DFT results

| Crystal | Symmetry | Case | Method | Result |
|---|---|---|---|---|
| L12 TiRh3 | - | - | DFT-r2SCAN | density of states within about 0.2 eV of the Fermi level 0.867 states/eV per atom; mean Fermi velocity 4.248 10⁵ m/s |
| Ru2 Si1 | Fm-3m | at p = 12 GPa | MS1 | density of states within about 0.2 eV of the Fermi level 1.018 states/eV per atom; mean Fermi velocity 5.366 10⁵ m/s |
| Ir1 O3 Pb2 | Immm | - | HSEsol | density of states within about 0.2 eV of the Fermi level 0.218 states/eV per atom |
| Fe1 Sb1 Zn1 | P4/nmm | lattice parameters set to CuFeSb values | r2SCAN+rVV10 | density of states within about 0.2 eV of the Fermi level 0.378 states/eV per atom; spin polarisation near the Fermi level -20.51 %; largest spin moment on one atom 2.760 μB |
| Ag1 Lu2 Pd1 | P4/mmm | lattice parameters set to Y2PdAg values | DFT-HSE06 | density of states within about 0.2 eV of the Fermi level 0.465 states/eV per atom |
| Mn1 Pb1 Y1 | P63/mmc | lattice parameters set to ScMnPb values | rev-vdW-DF2 | density of states within about 0.2 eV of the Fermi level 0.836 states/eV per atom; spin polarisation near the Fermi level -53.00 %; largest spin moment on one atom 3.096 μB |
| Ru | - | uniaxially strained by +1.5% along [11-20] | DFT-PBEsol | density of states within about 0.2 eV of the Fermi level 0.790 states/eV per atom; mean Fermi velocity 6.568 10⁵ m/s; energy relative to the unstrained cell 4.848 meV/atom; uniaxial stress, positive in tension 7.555 GPa |
| Mg1 Pb3 Se5 Sn1 | R3m | lattice parameters set to MgPb3SnS5 values | DFT (LDA) | density of states within about 0.2 eV of the Fermi level 0.030 states/eV per atom |